Simulation summary

Formula; Symmetry; Case; expt.; Theory; Remark; Surface energy [J m-2]
PdSi; P4/nmm; (001) surface, 5.0 Å film; -; r²SCAN; doubtful: it includes the strain energy of another functional's geometry; 1.09
(0001)-oriented hcp Ti surface; -; 11.3 Å thick film; Ti (P63/mmc): mean surface energy 1.7 J/m²; CHGNet 0.3.0 (machine-learned potential); -; 0.62
(11-20)-oriented CuPt-ordered GaAlAs2 surface; -; 12.0 Å thick film; -; GGA-PBEsol; -; 0.76
(100)-oriented MnP-type CoP surface; -; 5.0 Å thick film; -; DFT-LDA; doubtful: it includes the strain energy of another functional's geometry; 2.63
(100)-oriented Na2MgCl4 surface; Pbam; 6.9 Å thick film; -; PBEsol+D3; doubtful: it includes the strain energy of another functional's geometry; 0.56
(010)-oriented YSc2N3 surface; Immm; 9.3 Å thick film; -; GGA-PBE; doubtful: it includes the strain energy of another functional's geometry; 1.00
WMo2; Fmmm; (010) surface, 11.1 Å film; -; rev-vdW-DF2; doubtful: it includes the strain energy of another functional's geometry; 3.25
Pb6SeTe5; P-3m1; (10-10) surface, 3.9 Å film; -; GGA-PBEsol; -; 0.47
(100)-oriented La3Pb7 surface; Cmmm; 7.1 Å thick film; -; PET-OMat-S (machine-learned potential); -; 0.62
(100)-oriented BeZnSnGeP4 surface; I-4; 8.1 Å thick film; -; revPBE; doubtful: it includes the strain energy of another functional's geometry; 0.87
TiO2; Pnma; (001) surface, 13.6 Å film; TiO2 (rutile, P42/mnm): mean surface energy 2.2 J/m² (calorimetry); WC; doubtful: it includes the strain energy of another functional's geometry; 0.92
(001)-oriented rocksalt VC surface; Fm-3m; 16.5 Å thick film; VC (Fm-3m): mean surface energy 1.35 J/m²; WC; doubtful: it includes the strain energy of another functional's geometry; 1.48
(11-20)-oriented Sr2NF surface; R-3m; 5.7 Å thick film; -; AM05; doubtful: it includes the strain energy of another functional's geometry; 1.24
IrSi2; Fm-3m; (111) surface, 16.4 Å film; -; DFT-LDA; doubtful: it includes the strain energy of another functional's geometry; 1.27
(010)-oriented TaNbAsP surface; Imm2; 6.8 Å thick film; -; GGA-PBE; -; 2.39
(010)-oriented ThReB4 surface; Cmmm; 14.3 Å thick film; -; r²SCAN; -; 2.36
(10-10)-oriented HfN surface; P6_3/mmc; 8.1 Å thick film; -; DFT-LDA; -; 2.77
beta-Sn3N4; P63/m; (0001) surface, 8.7 Å film; -; DFT-LDA; doubtful: it includes the strain energy of another functional's geometry; 1.87
(001)-oriented Cd surface; I4/mmm; 13.1 Å thick film; Cd (phase not stated): mean surface energy 0.67 J/m² (573 K); GGA-PBEsol; -; 0.93
(001)-oriented ZrTi2N3 surface; Immm; 9.2 Å thick film; -; GGA-PBEsol; -; 3.02
(110)-oriented NaCl-type HfC surface; -; 9.9 Å thick film; HfC (phase not stated): mean surface energy 1.825 J/m² (1773 K, multiphase equilibrium); r²SCAN; -; 3.83
(010)-oriented Al4As3Sb surface; Cm; 10.3 Å thick film; -; DFT-LDA; doubtful: it includes the strain energy of another functional's geometry; 0.83
(100)-oriented D022 TiAl3 surface; -; 3.8 Å thick film; -; PET-OMAD-S (machine-learned potential); -; 1.83
(10-10)-oriented MgZn5O6 surface; P31m; 9.7 Å thick film; -; GGA-PBEsol; -; 1.06
(11-20)-oriented Al4P2AsSb surface; R3m; 10.0 Å thick film; -; revPBE+D3(BJ); doubtful: it includes the strain energy of another functional's geometry; 0.98
Sc4GaN5; C2/m; (110) surface, 8.9 Å film; -; PET-OMat-S (machine-learned potential); -; 2.34
(11-20)-oriented CuPt-type InGaAs2 surface; -; 6.3 Å thick film; -; DFT-LDA; doubtful: it includes the strain energy of another functional's geometry; 0.71
reidite (ZrSiO4); I41/a; (001) surface, 10.5 Å film; -; GGA-PBE; doubtful: it includes the strain energy of another functional's geometry; 0.85
(11-20)-oriented NbS surface; P-6m2; 8.2 Å thick film; -; GGA-PBEsol; -; 1.58
In2CO; P3m1; (11-20) surface, 3.7 Å film; -; MACE-MPA-0 (machine-learned potential); -; 0.78
(010)-oriented HfZrTiN3 surface; Imm2; 4.4 Å thick film; -; GGA-PBE; doubtful: it includes the strain energy of another functional's geometry; 1.37
(11-20)-oriented ScGaMgO4 surface; R3m; 6.7 Å thick film; -; GGA-PBEsol; doubtful: it includes the strain energy of another functional's geometry; 1.28